[r2SCAN meta-GGA] amorphous indium gallium zinc oxide with an atomic ratio of In:Ga:Zn = 1:1:2, Zn atom (bonded to 4 O; 3.49 Å from the defect) at an O vacancy holding two H (charge +2; as one H on metal and a hydroxyl; the missing O was bonded to 2 In and 2 Zn; nearest metals In at 2.0 Å, Zn at 2.5 Å, In at 2.8 Å, Zn at 3.1 Å and Zn at 3.5 Å) (remark: not checked against measurements; a learned potential made the glass; without the cell's charged background, about 0.2 eV higher per unit of positive charge; with the core hole its sign may differ): initial-state Zn 1s core-level binding energy shift relative to the Zn average in the defect-free film = 0.40 eV, ΔEB(Zn 1s, initial state) with respect to the same site in the defect-free cell = 0.11 eV
[LAK on r2SCAN geometries] a-InGaZnO₄ (low density, 4.75 g/cc), H atom (neighbours Ga at 1.59 Å (which has 3 O), Ga at 2.18 Å (4 O), In at 2.37 Å (5 O); nearest O at 2.50 and 2.73 Å) at an O vacancy holding one H (charge -1; as H on metal; the missing O was bonded to 1 In, 2 Ga and 1 Zn; nearest metals Ga at 1.9 Å, Ga at 2.2 Å, In at 2.3 Å, Ga at 2.9 Å and Zn at 3.0 Å) (remark: such values missed their lab check, which had only other elements; a learned potential made the glass; metals trap two of the electrons, and in HSE06 such forms are almost never as stable as charge +1): ²H QCC (C_Q) = 0.079 MHz, EFG asymmetry parameter η = 0.23
[PBEsol ΔSCF on r2SCAN+rVV10 geometries] pristine MgO(100), Al atom (bonded to 2 C and Cl, and to O of the surface) of intact adsorbed AlMe2Cl, adsorbed at a surface density of 0.71 × 10¹⁴ per cm² (remark: its lab check passed, but had no case like this; its calibration, in a metal, may not carry over): Al 2p3/2 core ionization energy (relative to the vacuum level of the surface with no adsorbate, calibrated using one experimental peak) = 77.50 eV
[r2SCAN meta-GGA] In₂O₃ in the amorphous phase, O atom (bonded to 3 In; 2.99 Å from the defect) at interstitial H (charge -1; as a hydroxyl; nearest metals In at 2.6 Å, In at 2.7 Å, In at 2.7 Å, In at 3.2 Å and In at 3.2 Å) (remark: such values missed their lab check; a learned potential made the glass; it may ionize in a larger cell; metals trap two of the electrons, and in HSE06 such forms are almost never as stable as charge +1; includes a lasting rearrangement of the glass): ¹⁷O quadrupole coupling C_Q (eQV_zz/h) = 3.47 MHz, EFG asymmetry parameter η = 0.29
[r2SCAN on r2SCAN+rVV10 geometries] bare Ru(0001), adsorbed product of the step MoCl4* → MoCl3* + Cl* (earlier: MoCl5 dissociates at its bond to Cl), coverage 0.99 per nm² (remark: the product may have lower forms): WF after adsorption = 4.81 eV
[rev-vdW-DF2] ligand-dissociation step Ir(cyclo[CCHCHCHCH])(C₂H₄)₂* ⟶ Ir(C₂H₄)₂* + cyclo[CCHCHCHCH]* at the Ir(111) surface (remark: the saddle has no imaginary mode on a rigid slab; the saddle is mainly another motion than the bond's breaking): breaking Ir-C bond distance at the TS = 3.17 angstrom, net charge on the adsorbate at the saddle point (Bader partitioning) = 0.02 e, ΔE_ZPE‡ for the forward reaction = -0.06 eV
[HSE06 (relaxed in HSE06)] Cl on O's site in amorphous In-Ga-Zn oxide (In:Ga:Zn = 2:3:1), at an O site originally bonded to Ga at 1.83 Å, In at 2.01 Å, In at 2.33 Å (remark: a learned potential made the glass; not checked against measurements; one site in one model): energy of the oxygen vacancy filling reaction with half a molecule of Cl₂ (defect charge 0 unfilled and +1 filled, Fermi level at the conduction band minimum, negative if favoured) = -0.20 eV, energy of the oxygen vacancy filling reaction with half a molecule of Cl₂ (defect charge +2 unfilled and +1 filled, Fermi level at the conduction band minimum, negative if favoured) = -2.14 eV
[r2SCAN meta-GGA] amorphous In-Zn-O with In:Zn = 1:1, In atom (bonded to 6 O; to 5 O without the defect; 2.61 Å from the defect) at interstitial H (charge -1; as a hydroxyl; nearest metals Zn at 2.2 Å, Zn at 2.4 Å, In at 2.6 Å, In at 2.6 Å and In at 2.7 Å) (remark: such values missed their lab check, which had only other elements; a learned potential made the glass; metals trap two of the electrons, and in HSE06 such forms are almost never as stable as charge +1; includes a lasting rearrangement of the glass): ¹¹⁵In NMR quadrupolar coupling parameter C_Q = -151 MHz, EFG asymmetry parameter η = 0.82